Q: What does ωB97M-V//ωB97X-D3(BJ) give for the gas-phase dissociative electron attachment e⁻ + Si(iPr)Cl3 → Si(iPr)Cl2⁻ + Cl (remark: not checked against measurements)?
A: The thermochemical onset at 0 K is 2.55 eV.